First-principles data

r²SCAN gives an In atom (bonded to 5 O; 3.65 Å from the defect) at an O vacancy (charge +2; the missing O was bonded to 2 In and 2 Zn; nearest metals Zn at 2.3 Å, In at 2.5 Å, Zn at 3.1 Å, Ga at 3.3 Å and In at 3.3 Å) in low-density amorphous structure of InGaZnO₄ at 5.24 grams per cubic centimetre (remark: not checked against measurements; a learned potential made the glass; without the cell's charged background, about 0.2 eV higher per unit of positive charge; with the core hole its sign may differ) an initial-state In 1s binding-energy shift (relative to its element's mean in the defect-free film) of -0.14 eV and an initial-state In 1s binding-energy shift (relative to the same atom without the defect) of 0.02 eV. r²SCAN predicts that the vacancy–F complex (V_O–F_O) in α-quartz SiO₂ (P3₂21, #154) (charge +1, atom: Si with 2 O at 1.59 to 1.60 Å, 1 F at 1.83 Å and 1 Si at 2.43 Å, 1.1 Å from the defect) has a Bader charge of Si (ground state) of 2.06 e and a change in the Bader charge of Si (from the perfect crystal) of -1.17 e. HSE gives SH on Te's site in free-standing monolayer 2H-MoTe2 (remark: not checked against measurements) a formation energy when neutral (from α-S, H2 gas and solid Te) of -0.12 eV. HSE06 ΔSCF on r²SCAN+rVV10 geometries predicts that a Si atom (bonded to 2 N and 2 C) of intact adsorbed SiMe2(NMe2)2 on hydroxyl-covered monoclinic HfO₂(-111) with OH densities of 2.3 nm⁻² (terminal) and 2.3 nm⁻² (bridging) (at a coverage of 0.76/nm²) (remark: not checked against measurements) has a core-level Si 2p3/2 binding-energy shift (relative to Si bonded to 2 N and 2 C in gaseous SiMe2(NMe2)2) of 0.33 eV. transition-state theory on ωB97M-V//r²SCAN+rVV10 predicts that the reaction Si-H* + SiH3Cl → Si-Cl* + SiH4 on H–Si(110) (every top-layer Si singly H-terminated) (at a gas pressure of 10 Pa, in a 1.25 nm² simulation cell) (remark: r2SCAN+rVV10 missed its lab check on sticking probabilities) has a Arrhenius activation energy of the reaction from the adsorbed state (250 °C) of 2.01 eV, a log10 of the rate constant of the reaction from the adsorbed state in s⁻¹ (250 °C) of -8.0, a log10 of the reverse rate constant in s⁻¹ (250 °C) of -9.0 and a log10 of the reaction probability per collision (250 °C) of -21.2. RPBE ΔSCF on r²SCAN+rVV10 geometries predicts that an N atom (in C10H24MoN3; bonded to C and Mo, and to 2 Mo of the surface; one of 2 alike) of reacted Mo(NtBu)2(NMe2)2 (split into C10H24MoN3 (on Mo) and C2H6N (on Mo)) on bare Mo(110) (coverage 0.65 per nm²) (remark: its lab check passed, but had no case like this; other products may be lower) has a core-level N 1s binding energy (from the Fermi level, calibrated to one measured line) of 397.65 eV. RPBE//rev-vdW-DF2 predicts that RuO₄ adsorbed on Ru/Si-terminated CsCl-type RuSi(110) (remark: the same calculation in rev-vdW-DF2 missed its lab check on binding energies) has a harmonic free energy of adsorption at 10 Pa (200 °C) of -1.81 eV, a harmonic free energy of adsorption at 10 Pa (300 °C) of -1.54 eV and a harmonic free energy of adsorption at 10 Pa (400 °C) of -1.27 eV. B2GP-PLYP-D3(BJ)//ωB97X-D3(BJ) gives the gas-phase ion-pair formation e⁻ + SiPhCl2 → SiPhCl⁺ + Cl⁻ + e⁻ (remark: not checked against measurements) a thermochemical threshold energy at 0 K of 7.82 eV. optB88-vdW//rev-vdW-DF2 predicts that the reaction NH3* → NH2* + H* on Ru(0001) precovered with 1.3 chd per nm² (1.59 nm² cell, chd: 1,3-cyclohexadiene) (remark: the same calculation in rev-vdW-DF2 missed its lab check on clean surfaces' barriers; the search may have missed a lower arrangement of the layer; the clean surface's cell may differ in width) has an energy of the transition state less that on the clean surface, both relative to the gas of 0.12 eV.